| formula | system | method | remark | zinc-67 quadrupolar coupling C_Q [MHz] | quadrupole asymmetry parameter η |
|---|---|---|---|---|---|
| amorphous InGaZnO4 quenched at 270 K/ps | Zn atom (bonded to 3 O; to 4 O without the defect; 2.52 Å from the defect) at an O vacancy holding one H (charge -1; as H on metal; the missing O was bonded to 1 In, 1 Ga and 2 Zn; nearest metals Ga at 1.9 Å, Zn at 2.4 Å, Zn at 2.5 Å, In at 2.9 Å and Ga at 3.4 Å) | r2SCAN | such values missed their lab check; a learned potential made the glass; it may ionize in a larger cell; metals trap two of the electrons, and in HSE06 such forms are almost never as stable as charge +1 | 49.3 | 0.73 |